First-principles data

Formula, Case, Functional, Remark, "ΔG‡(TS1) vs. separated reactants (Si–F formation, 25 °C) [kJ mol⁻¹]", Gibbs free energy change at 25 °C from the isolated reactants to the third transition state (transfer of hydrogen) [kJ mol⁻¹], Free energy of the H-transfer transition state TS4 relative to the isolated reactants at 25 °C [kJ mol⁻¹]
the aqueous cleavage of the Si-Ge bond of Si(OH)F2-GeH3 (a cluster model of SiGe) by F⁻, "3 further explicit waters, etchant at 1 mol/L, associative path", ωB97M-V/C-PCM//B3LYP-D4, "this method missed its lab check; in ωB97M-V/SMD it lies below a neighboring minimum, so is no barrier from that side", 12.8, 11.8, 21.0